Calculated properties

DFT-HSE06 predicts that the (001) face of aluminum nitride [Fm-3m, No. 225] (12.2 Å thick film) has a conduction band minimum below the vacuum level of 1.24 eV. Experiment gives AlN (P63mc) an electron affinity of 1.9 eV.
DFT-PBEsol gives the (11-20) surface of GaAlO3 [R3c] (4.9 Å film) a conduction band minimum below the vacuum level of 4.75 eV.
DFT-PBE predicts that the (100) surface of Al3B2P5 [Imm2] (3.6 Å film) has a conduction band minimum below the vacuum level of 4.20 eV.
r2SCAN+rVV10 predicts that the (11-20) face of aluminum monoxycarbide [P-6m2, No. 187] (8.6 Å thick film) has a conduction band minimum below the vacuum level of 2.66 eV.
DFT-HSE06 predicts that the (110) face of tetragonal silver indium selenide (10.9 Å thick film) has a conduction band minimum below the vacuum level of 4.48 eV.
DFT-PBE gives the (111) face of cubic magnesium stannide (11.8 Å thick film) a conduction band minimum below the vacuum level of 3.28 eV.
DFT-PBEsol predicts that the (100) face of ordered In0.5Al0.5P [P-4m2, No. 115] (6.0 Å thick film) has a conduction band minimum below the vacuum level of 4.99 eV.
DFT-PBEsol predicts that the (11-20) face of lithium bismuthate [R-3c, No. 167] (10.9 Å thick film) has a conduction band minimum below the vacuum level of 7.49 eV.
PBE+D3(BJ) gives a two-dimensional crystal of ZrPI [P3m1, No. 156] (2 layers thick) (remark: doubtful) a conduction band minimum below the vacuum level of 5.86 eV.
rev-vdW-DF2 predicts that a two-dimensional crystal of PtSn2S2Se4 [Cm, No. 8] (2 layers thick) (remark: doubtful) has a conduction band minimum below the vacuum level of 5.12 eV.
DFT-PBE predicts that the (11-20) surface of HgZnSSe [R3m] (8.3 Å film) has a conduction band minimum below the vacuum level of 4.56 eV.
DFT-PBEsol predicts that the (11-20) face of ordered In0.5Al0.5P0.5As0.5 [R3m, No. 160] (8.1 Å thick film) has a conduction band minimum below the vacuum level of 4.10 eV.